Simulation summary

With r²SCAN, we obtain for a neutral Mn vacancy in La2MnIr3 (R-3m) (24-atom cell) a mean outward shift of the defect site's first shell of neighbours of 0.042 Å and a largest shift of a host atom of 0.108 Å.

Calculations on a neutral silicon vacancy defect in Sc4 Si1 Te3 (#13) (supercell of 32 atoms) with r²SCAN yield a mean outward shift of the defect site's first shell of neighbours of 0.186 Å and a largest shift of a host atom of 0.331 Å.

With r²SCAN, we obtain for a neutral C vacancy (next to 3 Nb and 3 Ti) in Ta2Nb2TiC5 (R3m) (40-atom cell) a mean outward shift of the defect site's first shell of neighbours of 0.084 Å and a largest shift of a host atom of 0.093 Å.

With r²SCAN, we obtain for a neutral aluminum vacancy defect in Al1 Ga1 La1 Y1 (#216) (supercell of 32 atoms) a mean outward shift of the defect site's first shell of neighbours of -0.055 Å and a largest shift of a host atom of 0.065 Å.

With PBEsol, we obtain for a neutral Y vacancy (6-fold site) in MgY2S4 (Cmc21) (28-atom cell) a mean outward shift of the defect site's first shell of neighbours of 0.007 Å and a largest shift of a host atom of 0.163 Å.

With r²SCAN, we obtain for a neutral silver-on-magnesium antisite defect in Ag3 Ca4 Mg1 (#123) (supercell of 32 atoms) a mean outward shift of the defect site's first shell of neighbours of -0.012 Å and a largest shift of a host atom of 0.124 Å.

With PBEsol, we obtain for a neutral hafnium vacancy defect (next to 6 Hf, 1 Mn and 7 Zn) in Hf6 Mn1 Zn5 (#71) (supercell of 24 atoms) a mean outward shift of the defect site's first shell of neighbours of -0.137 Å and a largest shift of a host atom of 0.473 Å.

Calculations on a neutral platinum vacancy defect (next to 4 Ni, 4 Pt and 4 V) in Ni1 Pt4 V3 (#47) (supercell of 32 atoms) with r²SCAN yield a mean outward shift of the defect site's first shell of neighbours of -0.068 Å and a largest shift of a host atom of 0.098 Å.

With r²SCAN, we obtain for a neutral silicon-on-rhodium antisite defect (11-fold site) in Nb1 Rh5 Si1 (#123) (supercell of 28 atoms) a mean outward shift of the defect site's first shell of neighbours of -0.027 Å and a largest shift of a host atom of 0.159 Å.

Calculations on a neutral gallium vacancy defect (next to 2 As and 2 Sb) in As4 Ga3 In2 Sb1 (#8) (supercell of 30 atoms) with r²SCAN yield a mean outward shift of the defect site's first shell of neighbours of -0.269 Å and a largest shift of a host atom of 0.343 Å.

With r²SCAN, we obtain for a neutral barium vacancy defect (site 2 of 2) in Ba3 Fe2 O9 Sc1 (#164) (supercell of 30 atoms) a mean outward shift of the defect site's first shell of neighbours of 0.024 Å and a largest shift of a host atom of 0.179 Å.

Calculations on a neutral ruthenium-on-copper antisite defect (site 1 of 8) in Al3 Cu8 Ru1 (#156) (supercell of 36 atoms) with r²SCAN yield a mean outward shift of the defect site's first shell of neighbours of 0.017 Å and a largest shift of a host atom of 0.227 Å.

With r²SCAN, we obtain for a neutral In-on-Al antisite in In2AlBSb4 (P1) (32-atom cell) a mean outward shift of the defect site's first shell of neighbours of 0.115 Å and a largest shift of a host atom of 0.140 Å.

Calculations on a neutral lanthanum vacancy defect (site 3 of 4) in La4 Lu1 O9 Y1 (#8) (supercell of 30 atoms) with HSE06 yield a mean outward shift of the defect site's first shell of neighbours of 0.258 Å and a largest shift of a host atom of 0.632 Å.

Calculations on a neutral Cu-on-Al antisite (next to 9 Al and 3 Cu) in TiCuAl2 (P1) (36-atom cell) with r²SCAN yield a mean outward shift of the defect site's first shell of neighbours of -0.035 Å and a largest shift of a host atom of 0.066 Å.

With r²SCAN, we obtain for a neutral Co vacancy in IrCoCu2Al6 (P3m1) (40-atom cell) a mean outward shift of the defect site's first shell of neighbours of 0.039 Å and a largest shift of a host atom of 0.187 Å.

Calculations on a neutral niobium vacancy defect (site 3 of 4) in N6 Nb4 Ta1 Zr1 (#156) (supercell of 48 atoms) with r²SCAN yield a mean outward shift of the defect site's first shell of neighbours of 0.051 Å and a largest shift of a host atom of 0.082 Å.

Calculations on a neutral nickel vacancy defect in Ni2 Se3 (#167) (supercell of 30 atoms) with r²SCAN yield a mean outward shift of the defect site's first shell of neighbours of -0.021 Å and a largest shift of a host atom of 0.175 Å.

With r²SCAN, we obtain for a neutral germanium vacancy defect in ordered Sn₀.₅Ge₀.₁₂₅Si₀.₃₇₅ (#1) (supercell of 32 atoms) a mean outward shift of the defect site's first shell of neighbours of -0.516 Å and a largest shift of a host atom of 2.254 Å.

With r²SCAN, we obtain for a neutral barium vacancy defect (site 2 of 2) in Ba2 La1 Se4 Y1 (#10) (supercell of 32 atoms) a mean outward shift of the defect site's first shell of neighbours of 0.003 Å and a largest shift of a host atom of 0.080 Å.

With r2SCAN+D3(BJ), we obtain for a neutral iodine-on-tellurium antisite defect in H1 Hf1 I1 Te1 (#160) (supercell of 28 atoms) a mean outward shift of the defect site's first shell of neighbours of 0.007 Å and a largest shift of a host atom of 0.052 Å.

With r2SCAN+D3(BJ), we obtain for a neutral Te-on-Pt antisite (next to 3 Se and 3 Te) in PtSeTe (P-3m1) (36-atom cell) a mean outward shift of the defect site's first shell of neighbours of 0.245 Å and a largest shift of a host atom of 0.303 Å.

Calculations on a neutral chlorine-on-thallium antisite defect in Br3 Cl1 Pd1 Tl2 (#38) (supercell of 28 atoms) with r²SCAN yield a mean outward shift of the defect site's first shell of neighbours of -0.020 Å and a largest shift of a host atom of 0.480 Å.

With r²SCAN, we obtain for a neutral palladium-on-copper antisite defect (site 2 of 2) in Cu2 Pd1 Sn1 (#31) (supercell of 32 atoms) a mean outward shift of the defect site's first shell of neighbours of 0.029 Å and a largest shift of a host atom of 0.103 Å.